First-principles data

| Compound | System | Theory | Remark | Quadrupole coupling C_Q of ¹⁷O [MHz] | Field-gradient asymmetry η |
|---|---|---|---|---|---|
| InGaZnO4 in the amorphous phase | O atom (bonded to 2 Ga and 1 Zn; to 1 In, 2 Ga and 1 Zn without the defect; 3.09 Å from the defect) at an O vacancy (charge +2; the missing O was bonded to 2 Ga and 1 Zn; nearest metals Zn at 1.9 Å, Ga at 2.1 Å, Ga at 2.7 Å, In at 3.6 Å and Ga at 3.8 Å) | r2SCAN meta-GGA | such values missed their lab check; a learned potential made the glass; includes a lasting rearrangement of the glass; the sign means little, as η is near 1 | 4.71 | 0.95 |